DFT results

m-Hf$_{0.5}$Zr$_{0.5}$O$_{2}$ (-101) slab in vacuum (P21/c, 8 cation layers), Hf/Zr alternating plane by plane, after adsorption of 2 H$_{2}$O per side per 35 Å² cell
functional: one-shot HSE06 on r2SCAN+rVV10 orbitals and geometries
remark: this method missed its lab check; sensitive to the arrangement of H; the k-mesh can miss a band edge
ionisation energy (from the bulk band edge, mean of both faces): 7.33 eV

elementary step Ru(PF$_{2}$)$_{2}$(PF$_{3}$)$_{2}$* + * → Ru(PF$_{2}$)$_{2}$(PF$_{3}$)* + PF$_{3}$* on Ru(0001)
functional: r2SCAN+rVV10//rev-vdW-DF2
remark: this method puts whole depositions too far uphill; a ligand is bound by another atom than usual
reaction energy (each species adsorbed separately): -0.48 eV

CH$_{2}$CHC_ad → CHCHC_ad + H_ad on PtSi (011) (Si-terminated, axes b < a < c)
functional: r2SCAN+rVV10//rev-vdW-DF2
remark: the same calculation in rev-vdW-DF2 missed its lab check
activation barrier from the adsorbed reactant: 1.56 eV

beta-Si$_{3}$N$_{4}$ (0001) with 6.0 OH and 6.0 NH groups per nm², reaction O-H* + RuCpEt(CO)2 → O-RuEt(CO)2* + CpH (RuCpEt(CO)2 = dicarbonyl(cyclopentadienyl)(ethyl)ruthenium), surface cell area 1.50 nm², p = 10 Pa
functional: transition-state theory on ωB97M-V//r2SCAN+rVV10
remark: r2SCAN+rVV10 missed its lab check on sticking probabilities; the slab has a lower form; with estimated vibrations
log10 of the rate constant of the reaction from the adsorbed state in s⁻¹ (250 °C): -5.4